First-principles data

α-quartz silica (space group P3_221, #154), (As_Si + F_O) complex, charge +1, spin 1/2, about C1 symmetry, nucleus: O with 1 Si at 1.67 Å and 1 As at 1.71 Å, 1.71 Å from the atom with the most spin
functional: HSE06 hybrid DFT
remark: this charge is never the stable one
net p spin on the atom (in its PAW sphere): 0.137 electrons

elementary step BH2OH* + * → BH2* + OH* on Mo(111)
functional: r2SCAN+rVV10//rev-vdW-DF2
remark: the same calculation in rev-vdW-DF2 missed its lab check
activation barrier from the adsorbed reactant: 0.36 eV
energy of the transition state relative to the gas-phase reactant: -1.83 eV

amorphous-phase InGaZnO4, Ga atom (bonded to 4 O; 3.57 Å from the defect) at an O vacancy holding one H (charge -1; as H on metal; the missing O was bonded to 2 In and 1 Zn; nearest metals In at 1.9 Å, Zn at 2.2 Å, In at 2.2 Å, Ga at 3.3 Å and Ga at 3.6 Å)
functional: r2SCAN meta-GGA
remark: not checked against measurements; a learned potential made the glass; it may ionize in a larger cell; metals trap two of the electrons, and in HSE06 such forms are almost never as stable as charge +1; includes a lasting rearrangement of the glass; without the cell's charged background, about 0.2 eV higher per unit of positive charge; with the core hole its sign may differ
initial-state Ga 1s binding-energy shift (relative to its element's mean in the defect-free film): -0.21 eV
initial-state Ga 1s binding-energy shift (relative to the same atom without the defect): -0.16 eV

elementary step Ti(CH3)Cl* → Ti(CH3)* + Cl* on the Al-terminated (110) surface of γ-TiAl
functional: r2SCAN+rVV10//rev-vdW-DF2
remark: this method puts whole depositions too far uphill; the energy of spin polarization is rev-vdW-DF2's; the slab's lower magnetic state isn't used
reaction energy (each species adsorbed separately): 1.05 eV

nitrogen substituting for oxygen in amorphous gallium zinc oxide with Ga:Zn = 1:1, O site with d(O–Ga) = 1.79 Å and d(O–Zn) = 1.90, 1.95 Å in the defect-free cell, εF at CBM, μ = ½E(N2) and ½E(O2)
functional: r2SCAN meta-GGA
remark: a learned potential made the glass; not checked against measurements, and a related check on crystals missed; one site in one model; includes a lasting rearrangement of the glass
formation energy (charge +1): 5.60 eV

hydrogen-passivated Si(111) surface with one H per outermost Si atom, C atom (in C2H5O2; bonded to H, 2 O and C) of reacted acetic acid (turned into C2H5O2 (with H from the slab, on Si)), adsorbed at an areal density of 0.87/nm²
functional: HSE06 ΔSCF on r2SCAN+rVV10 geometries
remark: not checked against measurements; other products may be lower
core-level C 1s binding-energy shift (relative to C bonded to 2 O and C in gaseous AcOH): -2.77 eV

monoclinic ZrO2 (space group P21/c), Si on Zr's site, charge -1, spin 1/2, about C1 symmetry, nucleus: O with 1 Si at 1.67 Å and 2 Zr at 2.12 to 2.20 Å, 1.67 Å from the atom with the most spin
functional: HSE06 hybrid DFT
net p spin on the atom (in its PAW sphere): 0.042 electrons

the aqueous cleavage of the B-O bond of [BF(OH)2-OH]⁻ by HF, 3 further explicit waters, etchant at 1 mol/L, dissociative path
functional: LC-ωPBE-D3(BJ)/SMD//B3LYP-D4
remark: this method missed its lab check; the change with temperature is unreliable
log10 of the Eyring rate per bond in s⁻¹ (80 °C, 1 mol/L of etchant): 6.1

bare monoclinic HfO2(001), ordered monolayer of the thiol C18H38S (R-SH → RS* + H*, R = octadecyl, H* on a surface anion), 3.79 molecules per nm², 1 per cell
functional: rev-vdW-DF2
remark: this kind of calculation missed its lab check; such tilts were far too large
tilt of the tails from the surface normal: 49 degrees

Pd (palladium) (space group Fm-3m, #225), H trapped at a vacancy, hydrogen uptake from gaseous H2 at a site bordered by 3 Pd, counting the cost of creating the vacancy
functional: r2SCAN+rVV10 on rescaled r2SCAN geometries
remark: not checked against measurements; run without spin, though r2SCAN would give the crystal moments
solution energy (without zero-point energy): 0.97 eV
solution energy (with zero-point energy from r2SCAN): 1.01 eV

stepped 4H-SiC(000-1) surface with bilayer steps, H-terminated except at the reaction site, reaction C2H4(g) → C2H4* (addition to dangling bonds; one C atom bonds to the bare site) at a bare Si atom at a step's edge, H on an adjacent Si, 2.62 nm² surface cell
functional: r2SCAN+rVV10
length of the new C-Si bond in the product: 1.94 Å

RuOF3 on Ru(0001)
functional: optB88-vdW//rev-vdW-DF2
remark: the same calculation in rev-vdW-DF2 missed its lab check
adsorption energy (negative if bound): -4.59 eV
formation energy (against Ru(s), HF(g), H2O(g) and H2(g)): -0.30 eV

P substituting for one Al atom at a depth of 4.4 Å in Al/Ir-terminated IrAl(110)
functional: rev-vdW-DF2
remark: this method missed its lab check on pure metals
substitution energy (P taken from gaseous PH3 minus 3/2 H2, Al returned to solid Al): 2.43 eV

pristine Rh(111), Cl atom (in Cl4Mo; bonded to Mo, and to 2 Rh of the surface; one of 2 alike) of the adsorbed product of the step MoCl5 → MoCl4* + Cl*, adsorbed at an areal density of 1.01/nm²
functional: RPBE ΔSCF on r2SCAN+rVV10 geometries
remark: not checked against measurements; the product may have lower forms
core-level Cl 2p3/2 binding-energy shift (relative to Cl bonded to H in gaseous HCl, after adding the adsorbate-free surface's work function): -3.79 eV

CH3C(CH2)NH2 adsorbed on the Mo/N-terminated (001) surface of β-Mo2N
functional: rev-vdW-DF2
remark: this method missed its lab check on binding energies
harmonic free energy of adsorption at 10 Pa (200 °C): -0.83 eV
harmonic free energy of adsorption at 10 Pa (300 °C): -0.53 eV
harmonic free energy of adsorption at 10 Pa (400 °C): -0.24 eV

aqueous Ge-O scission with H2O2 as the etching species (no O-O cleavage, GeF3-OGe(OH)3 cluster for GeO2), 3 additional explicit water molecules, 1 M etchant, associative mechanism
functional: ωB97M-V/C-PCM//B3LYP-D4
remark: this method missed its lab check; the change with temperature is unreliable
log10 of the Eyring rate per bond in s⁻¹ (80 °C, 1 mol/L of etchant): 5.3

Pca2₁ Hf0.5Zr0.5O2 with 9.38% Pb on cation sites, compensated by vacancies on 4.69% of O sites, zero stress, one Zr15Hf14Pb3O61 special quasirandom structure (SQS)
functional: r2SCAN+rVV10
remark: not checked against measurements
lattice constant a: 5.300 Å
lattice constant b: 5.033 Å
lattice constant c: 5.127 Å

gaseous GeMeF3⁻, doublet, anion of: trifluoro(methyl)germane
functional: ωB97X-D3(BJ)
Hirshfeld charge on the Ge atom: 0.26 e
Hirshfeld charge on the methyl ligand: -0.19 e
least positive Hirshfeld charge on one F atom: -0.37 e
most positive Hirshfeld charge on one F atom: -0.32 e
Hirshfeld spin population on the Ge atom: 0.63
Hirshfeld spin population on the methyl ligand: 0.09

Pd(111)/wz-Al0.67Sc0.33N(0001)/Pd(111) heterostructure under short-circuit conditions, 8 cation layers thick, ordered alloy with minority cations in zigzag chains, fcc Pd strained to match the film, abrupt interfaces, single domain
functional: spin-polarized r2SCAN+rVV10 on geometries relaxed without spin
remark: the same calculation in HSE06 missed its lab check
electron barrier (interface that the polarization points away from): 2.02 eV
electron barrier (interface that the polarization points toward): 1.75 eV
hole barrier (interface that the polarization points away from): 1.21 eV
hole barrier (interface that the polarization points toward): 1.48 eV

a-GaZnO (Ga:Zn = 1:2), metal with a share of the trapped electrons at an O vacancy holding one H (charge -1; with two electrons trapped on metals)
functional: r2SCAN meta-GGA
remark: such values missed their lab check; a learned potential made the glass; some sites include a lasting rearrangement of the glass; most sites are probably less stable than at charge +1
size of the quadrupole coupling C_Q of ⁷¹Ga (mean over 4 sites where that is Ga): 25.4 MHz
size of the quadrupole coupling C_Q of ⁷¹Ga (lowest of 4 sites where that is Ga): 19.5 MHz
size of the quadrupole coupling C_Q of ⁷¹Ga (highest of 4 sites where that is Ga): 32.5 MHz
scatter (1σ) of the size of the quadrupole coupling C_Q of ⁷¹Ga (over 4 sites where that is Ga): 5.4 MHz

beta-Si3N4 (space group P63/m), Ir on Si's site
functional: r2SCAN with HSE06 band edges
zero phonon line (hole capture at charge -1): 2.92 eV
relaxation energy (hole capture at charge -1): 0.70 eV
mean phonon energy (hole capture at charge -1): 97 meV
lower bound on the Huang Rhys factor (hole capture at charge -1): 7.2
classical barrier to nonradiative capture (hole capture at charge -1): 1.77 eV
emission width at 300 K (hole capture at charge -1): 0.63 eV

P21/c monoclinic phase of Hf0.5Zr0.5O2 with Ti dopants occupying 6.25% of cation sites, zero stress, one Hf15Zr15Ti2O64 special quasirandom structure (SQS)
functional: HSE06 on r2SCAN+rVV10 geometries
remark: not checked against measurements
energy relative to the polar Pca21 phase: -68.9 meV per formula unit

Pca2₁ HfO2 with 3.12% Ca on cation sites, compensated by vacancies on 1.56% of O sites, (111) film, equibiaxial strain +2%, one SQS realization, cell contents Hf31CaO63
functional: DFT-LDA
remark: not checked against measurements
lattice constant a: 5.227 Å
lattice constant b: 5.024 Å
lattice constant c: 5.047 Å

non-crystalline In–Ga–Zn oxide with [In]:[Ga]:[Zn] = 5:1:3, O atom (of a hydroxyl; neighbours Ga at 1.84 Å (which has 4 O), Zn at 2.14 Å (5 O), In at 2.28 Å (4 O); H at 1.026 Å; 1.03 Å from the defect) at interstitial H (charge -1; as a hydroxyl; nearest metals Ga at 2.4 Å, Ga at 2.6 Å, Zn at 2.6 Å, In at 2.7 Å and In at 2.8 Å)
functional: LAK on r2SCAN geometries
remark: such values missed their lab check; a learned potential made the glass; it may ionize in a larger cell; metals trap two of the electrons, and in HSE06 such forms are almost never as stable as charge +1; includes a lasting rearrangement of the glass
quadrupole coupling C_Q of ¹⁷O: -4.60 MHz
field-gradient asymmetry η: 0.40

polar orthorhombic (Pca21) Hf0.5Zr0.5O2 with Sc on 6.25% of the cation sites and compensating vacancies on 1.56% of the O sites, (111) film at -3% biaxial strain, one quasi-random Hf15Zr15Sc2O63 cell
functional: HSE06 on r2SCAN+rVV10 geometries
remark: not checked against measurements
theoretical band gap (counting any defect levels): 4.99 eV

polar o-HfO2 co-doped on the cation sublattice with In (6.25%) and Ta (6.25%), zero stress, one Hf28In2Ta2O64 special quasirandom structure (SQS)
functional: DFT-LDA
remark: not checked against measurements
mean optical permittivity: 5.22

the aqueous cleavage of the Si-O bond of Si(OSiH3)2(OH)-OSiH3 (a cluster model of SiO2) by water (helped by H2SO4), 3 further explicit waters, etchant at 1 mol/L, its parts already together, associative path
functional: LC-ωPBE-D3(BJ)/SMD//B3LYP-D4
remark: this method missed its lab check; in ωB97M-V/SMD it lies below a neighboring minimum, so is no barrier from that side
Gibbs energy of the second transition state relative to the separated reactants (H transfer, 25 °C): 62.2 kJ/mol

a-InZnO (In:Zn = 1:3), O atom (bonded to 1 In and 2 Zn; 1.83 Å from the defect) at interstitial H (charge +1; as a hydroxyl; nearest metals Zn at 2.3 Å, In at 2.7 Å, Zn at 2.7 Å, Zn at 2.8 Å and In at 2.8 Å)
functional: HSE06 on r2SCAN geometries
remark: such values missed their lab check; a learned potential made the glass
quadrupole coupling C_Q of ¹⁷O: 3.92 MHz

amorphous In-Ga-Zn oxide (In:Ga:Zn = 1:3:6), In atom (neighbours O at 2.11, 2.12, 2.15 and 2.21 Å; nearest metal Ga at 3.24 Å; 2.31 Å from the defect) with the most spin in its sphere at an O vacancy (charge +1; the missing O was bonded to 3 In and 1 Zn; nearest metals In at 2.3 Å, Zn at 2.5 Å, In at 2.5 Å, In at 2.6 Å and In at 3.0 Å)
functional: r2SCAN meta-GGA
remark: a learned potential made the glass; it may ionize in a larger cell; this form is never the stable one in HSE06
net s spin on the atom (in its PAW sphere): 0.094 electrons
net p spin on the atom (in its PAW sphere): 0.033 electrons
net d spin on the atom (in its PAW sphere): 0.007 electrons

reaction Ir(EtCp)(CO)2* → Ir(cyclo[C(CHCH3)CHCHCHCH])(CO)2* + H* on Ir(111)
functional: r2SCAN+rVV10//rev-vdW-DF2
remark: this method puts whole depositions too far uphill
reaction energy (each species adsorbed separately): -0.85 eV

non-crystalline In–Ga–Zn oxide with [In]:[Ga]:[Zn] = 1:1:4, Zn atom (bonded to 3 O and 1 H; to 4 O without the defect; 1.71 Å from the defect) at an O vacancy holding two H (charge 0; as two H on metals; the missing O was bonded to 1 In and 3 Zn; nearest metals Zn at 1.9 Å, Zn at 2.1 Å, Zn at 2.3 Å, In at 2.6 Å and Zn at 3.1 Å)
functional: r2SCAN meta-GGA
remark: such values missed their lab check; a learned potential made the glass
quadrupole coupling C_Q of ⁶⁷Zn: -11.2 MHz
field-gradient asymmetry η: 0.64

a-InGaO (In:Ga = 3:1), Ga atom (bonded to 4 O; 3.02 Å from the defect) at interstitial H (charge -1; as H on metal; nearest metals In at 1.9 Å, In at 2.0 Å, Ga at 3.0 Å, In at 3.1 Å and In at 3.4 Å)
functional: r2SCAN meta-GGA
remark: such values missed their lab check; a learned potential made the glass; usually not the lowest form at this charge; includes a lasting rearrangement of the glass
quadrupole coupling C_Q of ⁷¹Ga: -14.6 MHz
field-gradient asymmetry η: 0.88